DFT results

When GaN (P63mc) is measured, the ionisation energy is 7.5 eV (p-type; sum of electron affinity and band gap). At the PBE level, the (110) surface plane of zincblende GaN in F-43m, No. 216 (d_slab = 6.4 Å) shows an IP of 5.77 eV.

At the PBEsol level, a (11-20) film of K2PtC2 (about 10 Å thick (on the ordered crystal's own axes), with Rb for the outermost K) shows an electron affinity of 1.35 eV.

At the PBE level, Sn4C3Ge in P3m1 shows a lattice parameter a of 3.738 Å, a lattice parameter c of 12.75 Å, a mass density of 6.279 g/cm³, an avg. NN distance r_NN of 2.267 Å and a closest atom–atom distance of 2.212 Å.

At the LDA level, the (010) surface of Al2AsN in Cm (3.6 Å film) (remark: doubtful: it includes the strain energy of another functional's geometry) shows an E_surf of 0.50 J m-2.

According to PBEsol, the (110) surface plane of elpasolite-type InAgCs2F6 (d_slab = 12.7 Å) has an electron affinity of 3.94 eV.

Experiment gives CdS (P63mc) a band gap of 2.42 eV (hexagonal). According to HSEsol, wurtzite CdS in P6_3mc, No. 186 has a calculated energy gap of 2.12 eV.

At the PET-OMat-S (machine-learned potential) level, ilmenite-type CoMnO3 (remark: not the ground state) shows an average volume per atom of 10.1 Å^3/atom.

At the rev-vdW-DF2 level, a neutral Te vacancy (site 5 of 7) in GeBi2Sb2Te7 in P3m1 (36-atom cell) shows an average outward displacement of the defect's nearest neighbors of -0.060 Å and a maximum change in position of a host atom of 0.371 Å.